First-principles data

[WC] cubic Sc₃Ga [Pm-3m, cubic]: density of states within about 0.4 eV of the Fermi energy = 1.305 states/eV per atom